Calculated properties

[HSE06 on r2SCAN geometries] InSb (F-43m) at a substitutional C doping level of 9.0×10²⁰ cm⁻³ (In-site dopant fraction x = 6.25%), neutral dopant repeated periodically, cell clamped at the dopant-free r2SCAN+rVV10 lattice, SO coupling ignored (remark: not checked against measurements; unreliable, as the coarse k-mesh may polarize the carriers falsely; its carriers are neither clearly free nor bound): minority-minus-majority spin splitting of the valence band maximum (VBM) = 0.018 eV